When N on O's site next to interstitial H in hexagonal La2O3 (P-3m1) (charge -1, spin 1/2, on the O site with 6 La at a mean 2.73 Å, about C3v symmetry, nucleus: La with 7 O at 2.33 to 2.75 Å, 5.87 Å from the atom with the most spin, mean of 3 alike) is calculated with r2SCAN on HSE06 geometries (remark: hardly checked against measurements for such a metal; this charge is never the stable one; the orbital term is left out, and may be large; the isotropic part lacks core polarization), the isotropic ¹³⁹La hyperfine coupling a is 11.0 MHz and the axial ¹³⁹La hyperfine coupling b (A∥ = a + 2b) is -0.27 MHz.